Simulation summary

r2SCAN+rVV10 + SOC gives vanadium on W's site in free-standing monolayer WS2 (2H) under 2% biaxial compression (remark: a carrier spreads over the cell; such values missed their lab check) an E(−1/0) - E_VBM of 0.47 eV, an E_CBM - E(−1/0) of 1.29 eV and an ε(0/-1) vs. vacuum of -5.18 eV.
rev-vdW-DF2//r2SCAN+rVV10 gives the reaction O-[C3H9Si]* + MoO2Cl2 → O-MoO2Cl* + [C3H9Si]Cl at a full inhibitor layer of (dimethylamino)trimethylsilane (bound by SiMe3(NMe2) + H* → SiC3H9* + C2H7N; 3.0 per nm²) on hydroxylated ZrO2(-111) in the monoclinic phase, with 4.5 bridging OH/nm² (1.33 nm² cell) (remark: not checked against measurements) an E(adsorbed products) − E(separated reactants) of -0.86 eV and a reaction energy from the separated reactants to the separated products of -0.77 eV.
r2SCAN on r2SCAN+rVV10 geometries gives a surface Al atom (bonded to 5 O, and to N of the adsorbate; 2.0 Å below the adsorbate-free surface's top heavy atom) beside intact adsorbed aniline on amorphous Al2O3 with 7.2 OH per nm² (coverage 0.90 per nm²) (remark: one small patch, and a learned potential made the glass; the surface is metastable, as it has a lower form) a ground-state Bader charge of Al of 2.51 e and a Q_Bader of Al (final state, incl. core-hole charge) of 2.93 e.
PBE0-D3(BJ)//ωB97X-D3(BJ) predicts that the electron-induced dipolar dissociation of gaseous AuI2 into I⁻ and AuI⁺ (remark: not checked against measurements) has a 0 K thermochemical limit for the reaction of 8.11 eV.
optB88-vdW//rev-vdW-DF2 gives the elementary step CH2C(C)CH2* + * → CH2C(C)CH* + H* on Ru(10-11) (remark: not checked against measurements) a reaction energy at infinite separation of the adsorbed species of -0.02 eV.
ωB97M-V//r2SCAN+rVV10 predicts that the ligand transfer Cl* + Hhfac → hfac* + HCl, which hands hfac to a top Hf atom (originally bonded to 4 O and 3 Cl) on surface-chlorinated monoclinic HfO2(-111) (Cl coverage: 9.2 atoms/nm²) (1.31 nm² cell) (remark: r2SCAN+rVV10 missed its lab check on barriers; a lower path may exist; includes the strain of a crowded layer; the saddle may be that of another motion) has an intrinsic barrier from the adsorbed state of 1.43 eV, a transition-state energy relative to the separated reactants of 0.84 eV and an E_a,overall (largest rise from any state to a later one, incl. desorption) of 1.43 eV.
r2SCAN predicts that a Ge dangling bond with three Ge back-bonds in the near-interface region of Ge(001) covered by Al2O3 (0.7 Å into the Ge from interface 1, the upper (001) face of Ge against Al2O3, total charge 0, reaction: among the atoms of Ge• + HF, a step that breaks Ge-Ge and O-H and forms Ge-H and Ge-O) (remark: one path at one site in one model; a more direct path may be much lower; the end is hardly a minimum; not checked against measurements) has a reverse reaction barrier of 0.03 eV.
ωB97M-V//ωB97X-D3(BJ) predicts that the gas-phase electron-impact dissociative ionization RuHF + e⁻ → H⁺ + RuF + 2e⁻ (remark: not checked against measurements; unsure, as CCSD(T) disagrees; a ground state's spin is unsure) has a 0 K thermochemical limit for the reaction of 16.00 eV.
RPBE gives a single Rh adatom on Rh(111) at an Cl coverage of 0.25 ML (remark: not checked against measurements; a lower route may have been missed; the added element's arrangement is assumed) a lowest hopping diffusion barrier of 0.483 eV.
HISS predicts that Ir substituting for Si in quartz (silica) (No. 154) (net spin 3 μB at charge 0 and 2 μB at charge -1, in a metastable form at charge -1) (remark: from an extrapolated curve; such barriers missed their lab check, and real ones can be far lower) has a classical activation energy for electron capture at charge 0, from the CC diagram of 2.49 eV.
r2SCAN gives an In atom (bonded to 5 O; to 6 O without the defect; 2.30 Å from the defect) at an O vacancy (charge +2; the missing O was bonded to 4 In; nearest metals In at 2.3 Å, In at 2.3 Å, In at 2.6 Å, In at 2.6 Å and In at 3.3 Å) in amorphous In-Ga-Zn oxide (In:Ga:Zn = 4:2:3) (remark: not checked against measurements; a learned potential made the glass; without the cell's charged background, about 0.2 eV higher per unit of positive charge; with the core hole its sign may differ) an initial-state In 1s core-level binding energy shift relative to the In average in the defect-free film of -0.29 eV and an initial-state chemical shift of the In 1s XPS binding energy from the same atom's defect-free value of 0.46 eV.
HSE06 gives a complex of F substituting for O and a Si-site vacancy in disilicon dinitride oxide (No. 36) (charge -1, spin 1, about C1 symmetry, nucleus: F with 1 Si at 1.58 Å, part of the defect, 3.01 Å from the atom with the most spin) (remark: in a test radical the isotropic part was over 25% off the all-electron value) a smallest-magnitude principal value of the ¹⁹F hyperfine tensor of -1.76 MHz, a ¹⁹F principal hyperfine coupling constant (intermediate in magnitude) of -6.88 MHz, a ¹⁹F hyperfine A-tensor eigenvalue with the largest absolute value of -9.20 MHz and an A_FC^core(¹⁹F) of -0.88 MHz.